Computed values

| Compound | Symmetry | System | Functional | Remark | Ionization potential [eV] |
|---|---|---|---|---|---|
| GeS | - | sheet | DFT (LDA) | doubtful | 6.71 |
| La2Ni2AsP | P-6m2 | (11-20) surface, 4.1 Å film | hybrid DFT (HSE06) | doubtful: this k-mesh is coarse for a metal | 3.65 |
| MgCdTe₂(010) | C2/m | 8.4 Å film | DFT (r2SCAN) | - | 5.04 |
| Cs2SnBr4I2 | I4/mmm | (100) surface, 7.9 Å film | DFT (r2SCAN) | - | 6.62 |